{"formula": "NbC", "sg": "#225", "case": "vacancy-mediated migration of Mg, Nb-site substitutional–vacancy pair, vacancy also on the Nb site", "xc": "DFT-r2SCAN", "magnesium Bader net charge in the minimum-energy state [e]": 1.70, "magnetic moment of Mg in the lowest-energy state [Bohr magnetons]": 0, "defect relaxation volume in the ground state [Å^3]": -3.3, "closest Mg-C contact in the lowest-energy structure [Å]": 2.27}
{"formula": "monoclinic ZrO2", "sg": "P21/c", "case": "Mg on Zr's site next to Ti on Zr's site, charge 0, atom: Mg with 7 O at 2.02 to 2.38 Å, part of the defect", "xc": "DFT-r2SCAN", "ground-state q_Bader(Mg) [e]": 1.71}
{"formula": "WN", "sg": "#221", "case": "Mg_i diffusion", "xc": "DFT-r2SCAN", "remark": "a structure wasn't relaxed in its final electronic state", "magnesium Bader net charge in the minimum-energy state [e]": 1.71, "magnetic moment of Mg in the lowest-energy state [Bohr magnetons]": 0, "defect relaxation volume in the ground state [Å^3]": 7.0, "closest Mg-N contact in the lowest-energy structure [Å]": 2.05}
{"formula": "4H-SiC", "case": "Mg dopant on a Si site complexed with interstitial O, 4H polytype, charge 0, on the C site with 4 Si at 1.88 to 1.90 Å and the Si site with 4 C at 1.88 to 1.89 Å, atom: Mg with 1 O at 1.97 Å and 4 C at 2.03 to 2.41 Å, part of the defect", "xc": "DFT-r2SCAN", "ground-state q_Bader(Mg) [e]": 1.57}
{"formula": "Mo2N", "sg": "#141", "case": "Mg_i diffusion", "xc": "DFT-r2SCAN", "magnesium Bader net charge in the minimum-energy state [e]": 1.57, "magnetic moment of Mg in the lowest-energy state [Bohr magnetons]": 0, "defect relaxation volume in the ground state [Å^3]": 18.9, "closest Mg-N contact in the lowest-energy structure [Å]": 2.20, "closest Mg-Mo contact in the lowest-energy structure [Å]": 2.34}
{"formula": "single interstitial Mg atom in a-Zn2SiO4", "case": "q = 0, average of the lowest-energy sites of the cells", "xc": "DFT-r2SCAN", "remark": "a learned potential made the glass; charge or spin leaves the guest in some cells", "net atomic charge of Mg from Bader analysis [e]": 1.77, "net spin moment [Bohr magnetons]": 0.0}
{"formula": "TiAlN2", "sg": "#141", "case": "Mg_i diffusion, atomically ordered alloy", "xc": "DFT-r2SCAN", "magnesium Bader net charge in the minimum-energy state [e]": 1.72, "magnetic moment of Mg in the lowest-energy state [Bohr magnetons]": 0, "defect relaxation volume in the ground state [Å^3]": 22.9, "closest Mg-N contact in the lowest-energy structure [Å]": 2.08}
{"formula": "bare (100) face of MgO", "case": "surface Mg atom (bonded to 5 O, and to N of the adsorbate; 0.1 Å above the adsorbate-free surface's top heavy atom; one of 2 alike) beside intact adsorbed SiMe2(NMe2)2, adsorbate coverage of 0.71 per nm²", "xc": "r²SCAN on r²SCAN+rVV10 geometries", "Bader atomic charge q(Mg) in the electronic ground state [e]": 1.68, "Bader charge on Mg in the core-hole state, including the charge of the hole [e]": 2.26}
{"formula": "RhSi", "sg": "#62", "case": "Mg dopant on a Si site", "xc": "DFT-r2SCAN", "q_Bader(Mg) [e]": 1.58, "local magnetic moment on Mg [Bohr magnetons]": 0, "relaxation volume ΔV_rel [Å^3]": 4.2, "minimum Mg-Rh distance [Å]": 2.51, "minimum Mg-Si distance [Å]": 2.71}
{"formula": "zinc-blende GaAs", "sg": "F-43m", "case": "Mg on Ga's site next to N on As's site, charge -1, atom: Mg with 1 N at 2.12 Å and 3 As at 2.62 Å, part of the defect", "xc": "DFT-r2SCAN", "ground-state q_Bader(Mg) [e]": 1.57}
{"formula": "Mg_Ru in a-Ru70Ta30", "case": "avg. over sites", "xc": "DFT-r2SCAN", "remark": "a learned potential made the glass", "net atomic charge of Mg from Bader analysis [e]": 1.56, "Bader atomic volume of Mg [Å^3]": 4.8, "Mg magnetic moment [Bohr magnetons]": 0, "separation of the magnesium atom from its closest neighbor [Å]": 2.54}
{"formula": "(010)-oriented monoclinic ZrO2 between two (001)-oriented TiN electrodes with O added at an areal density of 5.5 nm⁻²", "case": "added Mg atom (bonded to 5 O at 1.99 to 2.19 Å; 3.2 Å into the monoclinic ZrO2(010) from the electrode's outer plane) at Mg on Zr's site (3.2 Å into the monoclinic ZrO2(010) from the electrode's outer plane) in a stack", "xc": "DFT-r2SCAN", "remark": "one small model of the interface; includes a wider rearrangement of the stack", "net atomic charge of Mg from Bader analysis of the ground state [e]": 1.77, "number of electrons gained by the core-ionized atom in bands within ~1 eV of E_F": 0.00}
{"formula": "RhAl", "sg": "#221", "case": "vacancy-mediated migration of Mg, Al-site substitutional–vacancy pair, vacancy also on the Al site", "xc": "DFT-r2SCAN", "magnesium Bader net charge in the minimum-energy state [e]": 1.62, "magnetic moment of Mg in the lowest-energy state [Bohr magnetons]": 0, "defect relaxation volume in the ground state [Å^3]": -4.3, "closest Mg-Rh contact in the lowest-energy structure [Å]": 2.61, "closest Mg-Al contact in the lowest-energy structure [Å]": 2.95}